We ran r²SCAN on AlRh(BO$_{3}$)$_{2}$ in R$\bar{3}$ (temperature: 300, grain: 20) and found that its r2SCAN Boltzmann-transport lattice thermal conductivity κ$_{l}$ along the best-conducting direction at 300 K is 47.46 W/(m·K), its average lattice thermal conductivity κ$_{L}$ at 300 K without isotope scattering (Boltzmann transport equation, r2SCAN) is 43.70 W/(m·K), its four-phonon scattering rate of heat-carrying phonons normalized to their total rate at 300 K (Boltzmann equation, r2SCAN functional) is 2 % and its r2SCAN BTE mean free path Λ$_{50}$ at 50% thermal conductivity accumulation at 300 K is 111.4 nm.

When WO$_{3}$ in P6$_{3}$/m is calculated with HSE06, the calculated E$_{g}$ is 4.8 eV. In the lab, WO3 (phase not stated) shows a band gap of 2.8 eV (orthorhombic).